Computed values

* BNbO4 (110) surface (space group I41/amd), d_slab = 4.4 Å: GGA-PBEsol average nearest-neighbor distance 1.581 Å, film thickness t from the outermost nuclear positions 3.987 Å, shortest interatomic contact 1.479 Å
* chalcopyrite AgGaTe2 (110) surface, d_slab = 8.9 Å: GGA-PBEsol average nearest-neighbor distance 2.617 Å, film thickness t from the outermost nuclear positions 7.683 Å, shortest interatomic contact 2.520 Å
* orthorhombic NiGe (100) surface, d_slab = 5.2 Å: LDA average nearest-neighbor distance 2.301 Å, film thickness t from the outermost nuclear positions 4.632 Å, shortest interatomic contact 2.265 Å
* Li5Al4 (space group P-3m1), (10-10) surface, 3.8 Å film: GGA-PBEsol average nearest-neighbor distance 2.667 Å, film thickness t from the outermost nuclear positions 3.838 Å, shortest interatomic contact 2.634 Å
* orthorhombic PtSi (100) surface, d_slab = 5.6 Å: GGA-PBEsol average nearest-neighbor distance 2.376 Å, film thickness t from the outermost nuclear positions 4.490 Å, shortest interatomic contact 2.358 Å
* Pt3NiSi4 (010) surface (space group P21/m), d_slab = 5.3 Å: r²SCAN average nearest-neighbor distance 2.315 Å, film thickness t from the outermost nuclear positions 3.540 Å, shortest interatomic contact 2.213 Å
* Ca2NI (11-20) surface (space group R-3m), d_slab = 7.5 Å: GGA-PBEsol average nearest-neighbor distance 2.501 Å, film thickness t from the outermost nuclear positions 6.762 Å, shortest interatomic contact 2.218 Å
* CsKBr2 (11-20) surface (space group P-3m1), d_slab = 9.4 Å: GGA-PBEsol average nearest-neighbor distance 3.225 Å, film thickness t from the outermost nuclear positions 6.997 Å, shortest interatomic contact 3.126 Å
* TiMoN2, film, in (10-10) orientation,, around 7 angstroms thick, outermost nitrogen swapped out for phosphorus: GGA-PBEsol average nearest-neighbor distance 2.146 Å, vertical distance between the top and bottom atoms 7.793 Å, nearest-neighbour separation between a substitutional atom and the host film 2.483 Å
* Ba2YTaO6 (110) surface (space group Fm-3m), d_slab = 11.9 Å: r²SCAN average nearest-neighbor distance 2.156 Å, film thickness t from the outermost nuclear positions 11.34 Å, shortest interatomic contact 1.855 Å
* NaLaCd4P4 (100) surface (space group P2/m), d_slab = 21.0 Å: GGA-PBEsol average nearest-neighbor distance 2.643 Å, film thickness t from the outermost nuclear positions 18.91 Å, shortest interatomic contact 2.482 Å
* Mg2SnZnO4 (110) surface (space group I4mm), d_slab = 6.5 Å: GGA-PBEsol average nearest-neighbor distance 2.016 Å, film thickness t from the outermost nuclear positions 5.064 Å, shortest interatomic contact 1.948 Å